monoclinic HfO2 (P21/c), N on O's site, on the O site with 4 Hf neighbours at a mean 2.20 Å, net spin 1 μB at charge 0 and 0 μB at charge -1, in a metastable form at charge 0 by HISS (remark: one charge is never the lowest (negative U); such values missed their lab check) => E_rel (q = 0, from the q = -1 geometry) 1.27 eV, Huang–Rhys factor S for relaxation in charge state 0 from the geometry of charge state -1 40, ħΩ (charge 0, 0/-1 configuration coordinate) 27 meV, E_rel (q = -1, from the q = 0 geometry) 1.42 eV, Huang–Rhys factor S for relaxation in charge state -1 from the geometry of charge state 0 39, ħΩ (charge -1, 0/-1 configuration coordinate) 32 meV
β-silicon nitride, Si-site Hg, M_tot = 2 μ_B at q = 0, M_tot = 1 μ_B at q = -1 by r2SCAN meta-GGA (remark: from an extrapolated curve; such values missed their lab check) => E_rel (q = 0, from the q = -1 geometry) 0.47 eV, Huang–Rhys factor S for relaxation in charge state 0 from the geometry of charge state -1 8.8